Calculated properties

Formula	Space group	Case	Functional	Remark	Specific surface energy [J m-2]	measured
PtNiZn2 (110) surface	Pmmm	thickness t = 6.4 Å	vdW-DF-cx	doubtful: it includes the strain energy of another functional's geometry	2.12	-
MgSnS2 (110) surface	P4/mmm	thickness t = 11.2 Å	PET-OMAD-S (machine-learned potential)	-	0.17	-
elpasolite cesium sodium indium chloride (110) surface	-	thickness t = 14.8 Å	PET-OMat-S (machine-learned potential)	-	0.16	-
Cu (copper)	-	(001) surface plane, thickness t = 3.6 Å	DFT-PBE	-	1.44	Cu (Fm-3m): mean surface energy 1.67 J/m² (solid-vapour, used for boundary data at 1065 C)
Ir (iridium)	-	(001) surface plane, thickness t = 15.3 Å	DFT-PBE	doubtful: it includes the strain energy of another functional's geometry	2.91	-
MoPt2 (010) surface	Immm	thickness t = 9.8 Å	DFT-PBEsol	-	3.13	-
MgZnO2 (010) surface	Pmc21	thickness t = 5.6 Å	r2SCAN+rVV10	-	1.50	-
Ga5As4Sb (11-20) surface	R3m	thickness t = 6.2 Å	DFT-PBE	-	0.54	-
Mg3Au (0001) surface	P63/mmc	thickness t = 17.1 Å	DFT-PBE	-	0.88	-
NbAs2	I4/mmm	(110) surface, 7.2 Å film	DFT-r2SCAN	doubtful: it includes the strain energy of another functional's geometry	0.73	-
AgIn (11-20) surface	P-6m2	thickness t = 9.5 Å	DFT (LDA)	-	0.72	-
LuTiO3Cl (100) surface	C2/m	thickness t = 4.8 Å	DFT-PBE	-	0.74	-
SiC (carborundum)	Ama2	(100) surface plane, thickness t = 5.7 Å	DFT-r2SCAN	doubtful: it includes the strain energy of another functional's geometry	-0.03	SiC (hexagonal, P63mc): mean surface energy 3 J/m²
RuIr (110) surface	P4/mmm	thickness t = 11.4 Å	DFT-PBEsol	-	3.51	-
Bi2O3 (bismuth trioxide)	R-3c	(0001) surface plane, thickness t = 9.2 Å	DFT-PBEsol	-	0.37	-
CdHgSTe (11-20) surface	R3m	thickness t = 8.9 Å	PET-OMAD-S (machine-learned potential)	-	0.16	-
Ta3MoCo2 (110) surface	Fmm2	thickness t = 4.2 Å	DFT-PBEsol	-	3.06	-
HfZr (11-20) surface	P-6m2	thickness t = 4.8 Å	WC	doubtful: it includes the strain energy of another functional's geometry	1.87	-
HfWO4 (100) surface	Cmmm	thickness t = 13.5 Å	DFT-r2SCAN	doubtful: it includes the strain energy of another functional's geometry	0.90	-
CoPd	P-3m1	(10-10) surface, 9.1 Å film	PET-OMat-S (machine-learned potential)	-	1.50	-
L12 Ni3Fe	Pm-3m	(111) surface, 10.2 Å film	DFT (LDA)	doubtful: it includes the strain energy of another functional's geometry	2.57	-
chalcopyrite AgInSe2	I-42d	(110) surface, 6.6 Å film	PBEsol+D3(BJ)	doubtful: it includes the strain energy of another functional's geometry	0.53	-
TiAl4	R-3m	(11-20) surface, 8.8 Å film	DFT-PBE	-	1.22	-
BaSrF4	R-3m	(11-20) surface, 6.4 Å film	DFT-PBEsol	doubtful: it includes the strain energy of another functional's geometry	0.49	-